LaInS3 (Pnma, no. 62) / HSE06 hybrid DFT / calculated band gap 2.45 eV
LaScS2 (R3m) / vdW-DF3-opt1 / calculated band gap 0.00 eV
NaLi2AgI4 (I-42m), -3% uniaxial strain along [110] / HSE06 hybrid DFT / calculated band gap 4.16 eV
Sn2PtS3Se3 (P3m1, no. 156), -2.4% axial strain in the [0001] direction / DFT-LDA (remark: doubtful: the gap is so narrow that the bands may be crossed or inverted) / calculated band gap 0.06 eV
Mg2SnS3O (Cm, no. 8) / DD-r2SCANH / calculated band gap 1.98 eV
Mg2Hg2ZnS5 (R3m, no. 160), biaxially strained by -2.25% in the (11-20) plane / PBEsol+U / calculated band gap 0.49 eV
ordered Ta0.5Nb0.5W3 (Cmmm, no. 65) / BLYP / calculated band gap 0.00 eV
Mg3BN3 (P4/mmm, no. 123), under uniaxial strain of +2.4% in the [110] direction, other dimensions fixed / M06 / calculated band gap 2.33 eV